We ran LDA on the (110) facet of cubic Fe (elemental iron) in #225 (8.4 Å film) (remark: doubtful: it includes the strain energy of another functional's geometry) and found that its specific surface energy is 3.91 J/m2. Experiment gives Fe (phase not stated) a mean surface energy of 2.08 J/m² (at melting point).
We ran PET-MAD-S 1.6 (machine-learned potential) on tetragonal FLi₄N in #88 and found that its volume per atom is 9.6 Å³/atom.
We ran GGA-PBEsol on a neutral vacant Si site (site 2 of 3) in monoclinic C₃Ge₂Si₅ in #8 (30-atom cell, from the pure elements) (remark: doubtful) and found that its defect formation enthalpy ΔH_f is 0.10 eV.
When rock-salt lanthanum monoarsenide is calculated with GGA-PBE, the E_f is -1.57 eV/atom. Experiment gives LaAs (Fm-3m) a formation enthalpy of -73 kcal/mol (NaCl structure).
We ran GGA-PBE on the (11-20) surface of PtIr in R-3m (8.2 Å film) (remark: doubtful: it includes the strain energy of another functional's geometry) and found that its specific surface energy is 2.30 J/m2.
We ran SevenNet-l3i5 (machine-learned potential) on orthorhombic Ge₂NiPd(010) in #26 (12.0 Å film) and found that its specific surface energy is 1.37 J/m2.
When monoclinic MnSb₄ in #12 is calculated with PET-OMat-S (machine-learned potential), the G_H is 30.55 GPa and the E_VRH is 71.68 GPa.
When Pb substituting for Cu in CuGaSiO4 in Cc (1 in 6) is calculated with r²SCAN, the substitution energy E_sub is 0.40 eV.
When Cd at the Ga position (next to 2 As and 2 Sb) in monoclinic AlAsGaSb in #8 (1 in 8) is calculated with GGA-PBE, the unit-cell parameter a is 15.80 Å, the b is 4.172 Å, the c lattice constant is 7.380 Å, the ⟨d_NN⟩ (dopant site, 4-fold coordination) is 2.717 Å and the volumetric strain based on volume per atom is 0.840 %.
We ran GW (G0W0@PBE) on B3 aluminium phosphide and found that its calculated band gap E_g is 2.29 eV. Experiment gives it a band gap of 2.45 eV (zincblende, 298 K, indirect).
We ran GGA-PBE on the (010) surface of IrPtO4 in Cmmm (6.5 Å film) and found that its calculated band gap E_g is 0.00 eV.
When HfTi5N6 in C2/m is calculated with MACE-MPA-0 (machine-learned potential) (remark: without LO-TO splitting), the highest phonon wavenumber at q = 0 (without LO–TO splitting) is 596 cm-1.